{"compound": "SnAu", "space_group": "P6₃/mmc", "system": "NiAs prototype, [0001] tensile loading, all other stresses zero", "method": "RPBE", "true tensile stress (at 1% tensile strain) [GPa]": 0.81, "true tensile stress (at 2.5% tensile strain) [GPa]": 1.85, "true tensile stress (at 3.8% tensile strain) [GPa]": 2.47, "true tensile stress (at 4.4% tensile strain) [GPa]": 2.68, "true tensile stress (at 5% tensile strain) [GPa]": 2.83, "true tensile stress (at 6.2% tensile strain) [GPa]": 2.92}